Relaxed structures from a DFT study of these cases:
- H in place of one Ni atom in the top plane of the Ni-terminated δ-Ni2Si(100) surface; axes b < a < c, H sits at the side of the vacancy
- H in place of one Ni atom 0.7 Å below the Ni-terminated δ-Ni2Si(100) surface; axes b < a < c, H sits at the side of the vacancy
- H in place of one Ni atom 3.8 Å below the Ni-terminated δ-Ni2Si(100) surface; axes b < a < c, H sits at the side of the vacancy
- H in place of one Ni atom 4.4 Å below the Ni-terminated δ-Ni2Si(100) surface; axes b < a < c, H sits at the side of the vacancy

They can include metastable forms, forms that only their symmetry keeps from distorting, and reference structures, such as a clean host or a free molecule. Many lattices were held, and may come from another functional. Learned potentials proposed many of the starting structures, and made any amorphous part.

A slab (1 H, 39 Ni and 20 Si atoms), relaxed in rev-vdW-DF2 with the first 24 atoms held:
60
Lattice="7.9554 0 0 -3.4654 6.5672 0 0 0 25.6" pbc="T T F"
Ni 0.833 1.489 5.5
Ni -0.9 4.773 5.5
Ni 3.056 2.662 6.145
Ni 1.323 5.945 6.145
Si 6.811 0.446 6.372
Si 5.078 3.729 6.372
Si 2.833 0.446 6.732
Si 1.101 3.729 6.732
Ni -0.922 2.662 6.958
Ni -2.655 5.945 6.958
Ni 4.811 1.489 7.603
Ni 3.078 4.773 7.603
Ni 1.412 1.794 8.006
Ni -0.321 5.078 8.006
Ni 7.145 0.622 8.652
Ni 5.412 3.905 8.652
Si 3.39 2.838 8.878
Si 1.657 6.122 8.878
Si -0.588 2.838 9.238
Si -2.321 6.122 9.238
Ni 3.167 0.622 9.464
Ni 1.434 3.905 9.464
Ni 5.39 1.794 10.109
Ni 3.657 5.078 10.109
Ni 0.818 1.481 10.527
Ni -0.912 4.764 10.528
Ni 3.055 2.658 11.138
Ni 1.32 5.946 11.141
Si 6.808 0.446 11.4
Si 5.079 3.729 11.392
Si 1.092 3.725 11.748
Si 2.828 0.445 11.75
Ni -0.917 2.664 12.026
Ni -2.653 5.95 12.024
Ni 4.803 1.486 12.597
Ni 3.058 4.761 12.576
Ni 1.4 1.784 13.019
Ni -0.34 5.076 13.019
Ni 5.408 3.904 13.648
Ni 7.143 0.634 13.668
Si 3.392 2.843 13.915
Si 1.666 6.128 13.903
Si -0.639 2.821 14.34
Si -2.354 6.105 14.334
Ni 3.15 0.614 14.425
Ni 1.394 3.891 14.447
Ni 3.59 5.05 15.016
Ni 5.35 1.799 15.13
Ni 0.893 1.562 15.565
Ni -0.843 4.78 15.551
Ni 1.255 5.965 16.132
Ni 3.092 2.596 16.158
Si 6.714 0.399 16.614
Si 2.773 0.413 16.705
Ni -2.702 5.917 16.68
Ni -0.907 2.622 16.818
Si 5.041 3.641 16.825
Si 1.136 3.726 16.807
Ni 3.079 4.768 17.367
H 6.051 2.991 18.039

A slab (1 H, 39 Ni and 20 Si atoms), relaxed in rev-vdW-DF2 with the first 24 atoms held:
60
Lattice="7.9554 0 0 -3.4654 6.5672 0 0 0 25.6" pbc="T T F"
Ni 0.833 1.489 5.5
Ni -0.9 4.773 5.5
Ni 3.056 2.662 6.145
Ni 1.323 5.945 6.145
Si 6.811 0.446 6.372
Si 5.078 3.729 6.372
Si 2.833 0.446 6.732
Si 1.101 3.729 6.732
Ni -0.922 2.662 6.958
Ni -2.655 5.945 6.958
Ni 4.811 1.489 7.603
Ni 3.078 4.773 7.603
Ni 1.412 1.794 8.006
Ni -0.321 5.078 8.006
Ni 7.145 0.622 8.652
Ni 5.412 3.905 8.652
Si 3.39 2.838 8.878
Si 1.657 6.122 8.878
Si -0.588 2.838 9.238
Si -2.321 6.122 9.238
Ni 3.167 0.622 9.464
Ni 1.434 3.905 9.464
Ni 5.39 1.794 10.109
Ni 3.657 5.078 10.109
Ni 0.808 1.481 10.528
Ni -0.921 4.756 10.528
Ni 3.045 2.651 11.141
Ni 1.307 5.944 11.142
Si 6.8 0.445 11.411
Si 5.071 3.721 11.411
Si 2.817 0.438 11.738
Si 1.082 3.72 11.751
Ni -0.923 2.661 12.031
Ni -2.666 5.94 12.012
Ni 4.799 1.484 12.603
Ni 3.06 4.763 12.558
Ni 1.387 1.749 13.019
Ni -0.373 5.084 13.019
Ni 7.132 0.636 13.692
Ni 5.417 3.887 13.693
Si 3.377 2.832 13.845
Si 1.644 6.116 13.844
Si -2.35 6.106 14.305
Si -0.629 2.816 14.351
Ni 1.39 3.882 14.369
Ni 3.157 0.617 14.47
Ni 3.58 5.038 14.989
Ni 5.34 1.768 15.183
Ni 0.954 1.554 15.577
Ni -0.778 4.834 15.576
Ni 3.083 2.645 16.07
Ni 1.324 5.976 16.069
Si 6.77 0.423 16.57
Si 5.037 3.708 16.57
Ni -2.665 5.94 16.626
Ni -0.897 2.674 16.72
Si 1.156 3.758 16.745
Si 2.846 0.451 16.821
Ni 3.108 4.789 17.337
H 3.172 0.623 18.289

A slab (1 H, 39 Ni and 20 Si atoms), relaxed in rev-vdW-DF2 with the first 24 atoms held:
60
Lattice="7.9554 0 0 -3.4654 6.5672 0 0 0 25.6" pbc="T T F"
Ni 0.833 1.489 5.5
Ni -0.9 4.773 5.5
Ni 3.056 2.662 6.145
Ni 1.323 5.945 6.145
Si 6.811 0.446 6.372
Si 5.078 3.729 6.372
Si 2.833 0.446 6.732
Si 1.101 3.729 6.732
Ni -0.922 2.662 6.958
Ni -2.655 5.945 6.958
Ni 4.811 1.489 7.603
Ni 3.078 4.773 7.603
Ni 1.412 1.794 8.006
Ni -0.321 5.078 8.006
Ni 7.145 0.622 8.652
Ni 5.412 3.905 8.652
Si 3.39 2.838 8.878
Si 1.657 6.122 8.878
Si -0.588 2.838 9.238
Si -2.321 6.122 9.238
Ni 3.167 0.622 9.464
Ni 1.434 3.905 9.464
Ni 5.39 1.794 10.109
Ni 3.657 5.078 10.109
Ni 0.818 1.48 10.53
Ni -0.916 4.765 10.53
Ni 3.052 2.657 11.128
Ni 1.32 5.947 11.143
Si 6.806 0.444 11.396
Si 5.071 3.726 11.403
Si 2.826 0.444 11.746
Si 1.092 3.723 11.742
Ni -0.92 2.665 12.011
Ni -2.656 5.945 12.022
Ni 4.789 1.498 12.604
Ni 3.056 4.744 12.584
Ni 1.416 1.79 13.023
Ni -0.325 5.08 13.024
Ni 7.144 0.644 13.653
Ni 5.426 3.906 13.675
Si 1.667 6.129 13.896
Si 3.409 2.85 13.962
Si -0.61 2.817 14.308
Si -2.35 6.124 14.319
Ni 3.158 0.622 14.448
Ni 1.414 3.886 14.464
Ni 3.609 5.097 15.013
Ni 5.364 1.764 15.147
Ni -0.823 4.81 15.54
Ni 0.908 1.534 15.567
Ni 1.295 5.981 16.146
Ni 3.064 2.567 16.235
Si 5.057 3.73 16.45
Si 2.792 0.37 16.713
Si 6.735 0.399 16.653
Ni -0.912 2.656 16.71
Ni -2.691 5.938 16.73
Si 1.08 3.776 16.78
Ni 3.068 4.696 17.384
H 3.12 3.123 17.814

A slab (1 H, 39 Ni and 20 Si atoms), relaxed in rev-vdW-DF2 with the first 24 atoms held:
60
Lattice="7.9554 0 0 -3.4654 6.5672 0 0 0 25.6" pbc="T T F"
Ni 0.833 1.489 5.5
Ni -0.9 4.773 5.5
Ni 3.056 2.662 6.145
Ni 1.323 5.945 6.145
Si 6.811 0.446 6.372
Si 5.078 3.729 6.372
Si 2.833 0.446 6.732
Si 1.101 3.729 6.732
Ni -0.922 2.662 6.958
Ni -2.655 5.945 6.958
Ni 4.811 1.489 7.603
Ni 3.078 4.773 7.603
Ni 1.412 1.794 8.006
Ni -0.321 5.078 8.006
Ni 7.145 0.622 8.652
Ni 5.412 3.905 8.652
Si 3.39 2.838 8.878
Si 1.657 6.122 8.878
Si -0.588 2.838 9.238
Si -2.321 6.122 9.238
Ni 3.167 0.622 9.464
Ni 1.434 3.905 9.464
Ni 5.39 1.794 10.109
Ni 3.657 5.078 10.109
Ni 0.833 1.504 10.528
Ni -0.89 4.761 10.527
Ni 3.061 2.666 11.143
Ni 1.328 5.949 11.146
Si 6.814 0.462 11.364
Si 5.092 3.722 11.383
Si 2.835 0.45 11.753
Si 1.109 3.735 11.755
Ni -2.645 5.948 11.937
Ni -0.898 2.677 12.04
Ni 4.798 1.487 12.581
Ni 3.087 4.771 12.595
Ni -0.321 5.076 13.049
Ni 1.408 1.802 13.057
Ni 7.148 0.651 13.608
Ni 5.437 3.892 13.643
Si 3.42 2.858 13.918
Si 1.689 6.142 13.906
Si -2.339 6.109 14.184
Si -0.588 2.82 14.387
Ni 3.132 0.604 14.472
Ni 1.431 3.913 14.453
Ni 5.326 1.769 15.022
Ni 3.718 5.157 15.079
Ni 0.809 1.249 15.688
Ni -1.054 4.859 15.668
Ni 2.93 2.638 16.114
Ni 1.272 5.88 16.118
Si 4.967 3.707 16.645
Ni -0.984 2.603 16.721
Si 6.773 0.318 16.801
Si 2.831 0.428 16.759
Si 1.008 3.688 16.766
Ni 4.759 1.467 17.373
Ni 3.059 4.708 17.443
H 3.738 5.981 18.182

A slab (1 H, 39 Ni and 20 Si atoms), relaxed in rev-vdW-DF2 with the first 24 atoms held:
60
Lattice="7.9554 0 0 -3.4654 6.5672 0 0 0 25.6" pbc="T T F"
Ni 0.833 1.489 5.5
Ni -0.9 4.773 5.5
Ni 3.056 2.662 6.145
Ni 1.323 5.945 6.145
Si 6.811 0.446 6.372
Si 5.078 3.729 6.372
Si 2.833 0.446 6.732
Si 1.101 3.729 6.732
Ni -0.922 2.662 6.958
Ni -2.655 5.945 6.958
Ni 4.811 1.489 7.603
Ni 3.078 4.773 7.603
Ni 1.412 1.794 8.006
Ni -0.321 5.078 8.006
Ni 7.145 0.622 8.652
Ni 5.412 3.905 8.652
Si 3.39 2.838 8.878
Si 1.657 6.122 8.878
Si -0.588 2.838 9.238
Si -2.321 6.122 9.238
Ni 3.167 0.622 9.464
Ni 1.434 3.905 9.464
Ni 5.39 1.794 10.109
Ni 3.657 5.078 10.109
Ni 0.827 1.499 10.526
Ni -0.895 4.762 10.526
Ni 3.058 2.666 11.142
Ni 1.328 5.945 11.141
Si 6.81 0.453 11.385
Si 5.084 3.725 11.385
Si 2.833 0.446 11.739
Si 1.107 3.733 11.759
Ni -0.908 2.67 12.029
Ni -2.645 5.951 11.96
Ni 4.784 1.475 12.592
Ni 3.082 4.776 12.605
Ni 1.426 1.789 13.031
Ni -0.317 5.094 13.031
Ni 7.15 0.633 13.638
Ni 5.423 3.905 13.638
Si 3.408 2.833 13.925
Si 1.663 6.142 13.927
Si -2.335 6.116 14.231
Si -0.599 2.834 14.343
Ni 1.441 3.91 14.449
Ni 3.11 0.592 14.577
Ni 5.344 1.772 15.014
Ni 3.717 5.112 15.094
Ni 0.843 1.411 15.57
Ni -0.96 4.827 15.57
Ni 2.973 2.627 16.154
Ni 1.246 5.899 16.155
Si 6.79 0.39 16.617
Si 5.02 3.745 16.616
Ni -0.938 2.654 16.697
Si 1.066 3.712 16.794
Si 2.843 0.452 16.937
Ni 4.852 1.513 17.35
Ni 3.078 4.773 17.381
H 2.023 0.01 18.125

A slab (1 H, 39 Ni and 20 Si atoms), relaxed in rev-vdW-DF2 with the first 24 atoms held:
60
Lattice="7.9554 0 0 -3.4654 6.5672 0 0 0 25.6" pbc="T T F"
Ni 0.833 1.489 5.5
Ni -0.9 4.773 5.5
Ni 3.056 2.662 6.145
Ni 1.323 5.945 6.145
Si 6.811 0.446 6.372
Si 5.078 3.729 6.372
Si 2.833 0.446 6.732
Si 1.101 3.729 6.732
Ni -0.922 2.662 6.958
Ni -2.655 5.945 6.958
Ni 4.811 1.489 7.603
Ni 3.078 4.773 7.603
Ni 1.412 1.794 8.006
Ni -0.321 5.078 8.006
Ni 7.145 0.622 8.652
Ni 5.412 3.905 8.652
Si 3.39 2.838 8.878
Si 1.657 6.122 8.878
Si -0.588 2.838 9.238
Si -2.321 6.122 9.238
Ni 3.167 0.622 9.464
Ni 1.434 3.905 9.464
Ni 5.39 1.794 10.109
Ni 3.657 5.078 10.109
Ni 0.841 1.486 10.504
Ni -0.924 4.757 10.534
Ni 1.298 5.942 11.147
Ni 3.055 2.656 11.161
Si 6.815 0.439 11.375
Si 5.086 3.743 11.435
Si 1.074 3.729 11.744
Si 2.806 0.416 11.754
Ni -0.919 2.641 12.005
Ni -2.666 5.938 12.014
Ni 4.807 1.486 12.558
Ni 3.072 4.762 12.556
Ni 1.362 1.778 12.994
Ni -0.466 4.983 13.06
Ni 7.161 0.587 13.661
H 5.288 2.651 13.657
Si 3.365 2.855 13.806
Si 1.654 6.106 13.842
Si -0.641 2.822 14.321
Si -2.375 5.965 14.298
Ni 3.117 0.574 14.371
Ni 1.382 3.896 14.401
Ni 5.332 1.777 14.992
Ni 3.618 4.981 14.991
Ni 0.903 1.479 15.499
Ni -0.86 4.764 15.595
Ni 3.036 2.628 16.019
Ni 1.268 5.898 16.066
Si 2.789 0.43 16.711
Ni -0.961 2.586 16.691
Si 1.085 3.661 16.731
Ni -2.72 5.903 16.679
Si 6.689 0.355 16.792
Si 4.995 3.656 16.778
Ni 4.745 1.44 17.367
Ni 3.023 4.705 17.371

A slab (1 H, 39 Ni and 20 Si atoms), relaxed in rev-vdW-DF2 with the first 24 atoms held:
60
Lattice="7.9554 0 0 -3.4654 6.5672 0 0 0 25.6" pbc="T T F"
Ni 0.833 1.489 5.5
Ni -0.9 4.773 5.5
Ni 3.056 2.662 6.145
Ni 1.323 5.945 6.145
Si 6.811 0.446 6.372
Si 5.078 3.729 6.372
Si 2.833 0.446 6.732
Si 1.101 3.729 6.732
Ni -0.922 2.662 6.958
Ni -2.655 5.945 6.958
Ni 4.811 1.489 7.603
Ni 3.078 4.773 7.603
Ni 1.412 1.794 8.006
Ni -0.321 5.078 8.006
Ni 7.145 0.622 8.652
Ni 5.412 3.905 8.652
Si 3.39 2.838 8.878
Si 1.657 6.122 8.878
Si -0.588 2.838 9.238
Si -2.321 6.122 9.238
Ni 3.167 0.622 9.464
Ni 1.434 3.905 9.464
Ni 5.39 1.794 10.109
Ni 3.657 5.078 10.109
Ni 0.808 1.496 10.526
Ni -0.933 4.752 10.527
Ni 3.053 2.635 11.147
Ni 1.298 5.91 11.137
Si 6.798 0.432 11.392
Si 5.051 3.72 11.425
Si 2.817 0.413 11.75
Si 1.097 3.707 11.754
Ni -2.665 5.943 12.01
Ni -0.94 2.654 12.063
Ni 4.81 1.443 12.554
Ni 3.091 4.747 12.558
Ni 1.407 1.775 13.018
H -1.529 3.748 13.089
Ni -0.444 5.011 13.058
Ni 7.181 0.591 13.663
Si 3.517 2.863 13.821
Si 1.697 6.105 13.869
Si -2.335 6.003 14.314
Ni 3.164 0.575 14.388
Si -0.602 2.764 14.408
Ni 1.432 3.874 14.386
Ni 5.358 1.758 15.002
Ni 3.673 4.979 14.99
Ni 0.955 1.466 15.544
Ni -0.813 4.756 15.611
Ni 3.085 2.618 16.02
Ni 1.312 5.882 16.087
Si 2.836 0.422 16.729
Ni -0.925 2.578 16.734
Si 1.129 3.649 16.726
Ni -2.675 5.888 16.7
Si 6.735 0.345 16.81
Si 5.034 3.642 16.771
Ni 4.787 1.43 17.387
Ni 3.068 4.693 17.374

A slab (1 H, 39 Ni and 20 Si atoms), relaxed in rev-vdW-DF2 with the first 24 atoms held:
60
Lattice="7.9554 0 0 -3.4654 6.5672 0 0 0 25.6" pbc="T T F"
Ni 0.833 1.489 5.5
Ni -0.9 4.773 5.5
Ni 3.056 2.662 6.145
Ni 1.323 5.945 6.145
Si 6.811 0.446 6.372
Si 5.078 3.729 6.372
Si 2.833 0.446 6.732
Si 1.101 3.729 6.732
Ni -0.922 2.662 6.958
Ni -2.655 5.945 6.958
Ni 4.811 1.489 7.603
Ni 3.078 4.773 7.603
Ni 1.412 1.794 8.006
Ni -0.321 5.078 8.006
Ni 7.145 0.622 8.652
Ni 5.412 3.905 8.652
Si 3.39 2.838 8.878
Si 1.657 6.122 8.878
Si -0.588 2.838 9.238
Si -2.321 6.122 9.238
Ni 3.167 0.622 9.464
Ni 1.434 3.905 9.464
Ni 5.39 1.794 10.109
Ni 3.657 5.078 10.109
Ni 0.831 1.491 10.513
Ni -0.867 4.789 10.571
Ni 3.05 2.66 11.134
Ni 1.336 5.947 11.142
Si 6.823 0.453 11.359
Si 5.099 3.738 11.362
Si 2.846 0.403 11.766
Si 1.075 3.763 11.79
Ni -0.902 2.664 12.008
Ni -2.647 5.958 12.003
Ni 4.798 1.474 12.56
Ni 3.07 4.761 12.562
Ni 1.425 1.78 13.004
Ni 7.181 0.642 13.619
Ni 5.445 3.914 13.602
Si 3.428 2.843 13.891
Si 1.744 6.152 13.852
H -0.354 5.537 14.085
Si -0.618 2.799 14.317
Si -2.397 6.098 14.324
Ni 3.162 0.566 14.388
Ni 1.419 3.9 14.368
Ni 5.354 1.774 15.011
Ni 3.624 5.034 15.021
Ni -0.805 4.803 15.451
Ni 0.914 1.512 15.551
Ni 3.055 2.634 16.107
Ni 1.331 5.935 16.067
Ni -0.947 2.681 16.693
Si 1.109 3.726 16.722
Ni -2.649 5.896 16.707
Si 2.844 0.431 16.765
Si 6.777 0.415 16.793
Si 4.981 3.664 16.867
Ni 4.812 1.438 17.405
Ni 3.046 4.771 17.405

A slab (1 H, 39 Ni and 20 Si atoms), relaxed in rev-vdW-DF2 with the first 24 atoms held:
60
Lattice="7.9554 0 0 -3.4654 6.5672 0 0 0 25.6" pbc="T T F"
Ni 0.833 1.489 5.5
Ni -0.9 4.773 5.5
Ni 3.056 2.662 6.145
Ni 1.323 5.945 6.145
Si 6.811 0.446 6.372
Si 5.078 3.729 6.372
Si 2.833 0.446 6.732
Si 1.101 3.729 6.732
Ni -0.922 2.662 6.958
Ni -2.655 5.945 6.958
Ni 4.811 1.489 7.603
Ni 3.078 4.773 7.603
Ni 1.412 1.794 8.006
Ni -0.321 5.078 8.006
Ni 7.145 0.622 8.652
Ni 5.412 3.905 8.652
Si 3.39 2.838 8.878
Si 1.657 6.122 8.878
Si -0.588 2.838 9.238
Si -2.321 6.122 9.238
Ni 3.167 0.622 9.464
Ni 1.434 3.905 9.464
Ni 5.39 1.794 10.109
Ni 3.657 5.078 10.109
Ni 0.83 1.487 10.515
Ni -0.871 4.788 10.571
Ni 3.047 2.657 11.133
Ni 1.337 5.953 11.136
Si 6.827 0.454 11.358
Si 5.094 3.738 11.367
Si 2.845 0.397 11.777
Si 1.066 3.766 11.775
Ni -0.909 2.667 12.019
Ni -2.643 5.954 12.019
Ni 4.788 1.479 12.561
Ni 3.056 4.76 12.561
Ni 1.416 1.799 13
Ni 7.198 0.65 13.616
Ni 5.408 3.905 13.613
Si 3.382 2.836 13.887
Si 1.776 6.186 13.855
H 0.04 5.245 14.248
Si -0.669 2.791 14.337
Si -2.404 6.084 14.337
Ni 3.146 0.528 14.356
Ni 1.34 3.944 14.358
Ni 5.318 1.76 15.017
Ni 3.587 5.04 15.017
Ni 0.902 1.527 15.531
Ni -0.866 4.793 15.505
Ni 3.029 2.651 16.095
Ni 1.29 5.93 16.078
Si 2.802 0.442 16.736
Ni -0.971 2.644 16.713
Si 1.078 3.708 16.74
Ni -2.699 5.918 16.713
Si 6.715 0.397 16.829
Si 4.972 3.675 16.871
Ni 4.758 1.451 17.408
Ni 3.015 4.755 17.409
